Computed values

We ran DFT-r2SCAN on (21-31) twin in hcp Ru doped with W at the boundary (one solute atom per 0.93 nm²) (remark: this method missed its lab check) and found that its segregation energy from a substitutional site in bulk Ru (negative if bound) (most stable site) is -0.24 eV.